Calculated properties

Task: estimate the DFT (r2SCAN) result for Sn₃Ag₁₂Sb (space group Pmm2).
Answer: heat of formation 0.02 eV/atom

Q: What does DFT (LDA) give for corundum-type Ti2O3 (space group R-3c) (+0.5% biaxial strain in the (10-10) plane)?
A: The strain energy Es is 0.589 meV/atom and the average in-plane normal stress (+ tensile, − compressive) is 1.777 GPa.

Task: estimate the rVV10 result for Pb₂TeSe (space group Pmc2₁).
Answer: ρ 7.694 g cm⁻³, nearest-neighbor distance averaged over all atoms 3.084 Å, lattice constant a 4.545 Å, unit-cell parameter b 4.546 Å, cell parameter along the c axis 12.97 Å and avg. NN distance at the Pb site (3 neighbors) 3.163 Å

Task: estimate the DFT-PBE result for Co₆FeCrSi₈ (space group R3).
Answer: maximum site-projected spin moment 0.695 μ_B

Task: estimate the AM05 result for ZrO2 (space group P42/nmc) (+4.5% shear strain between [001] and [100]).
Answer: theoretical Eg 4.01 eV
Experiment gives unstrained ZrO2 (tetragonal, P42/nmc) a band gap of 5.8 eV.

Q: What does vdW-DF-cx give for PtNiGe2 (space group P21/m)?
A: The mean density of states in a window of roughly ±0.2 eV centred on EF is 0.378 states/eV per atom.

Task: estimate the DFT (r2SCAN) result for γ′-Fe₄C (space group Pm3̄m) ((001) plane strained biaxially by +3%).
Answer: net spin moment 2.13 Bohr magnetons per atom

Q: What does DFT (r2SCAN) give for CdS (space group R3m)?
A: The total energy with respect to the P63mc structure is 0.21 meV/atom.